Computed values

[r2SCAN+rVV10] CsRh2Sb2 (I4/mmm): volume per atom = 27.3 Å³/atom
[r2SCAN+rVV10] K2ZnGeS4 (P4_2/nnm): volume per atom = 22.5 Å³/atom
[r2SCAN+rVV10, for the best-conducting or the mean polarisation] Li3Ba2BiTe3 (Pmm2): first plasmon energy Ep (best-conducting or mean polarisation) = 1.99 eV
[r2SCAN+rVV10] CaP2Br2 (P2_1): me* = 0.51 m_e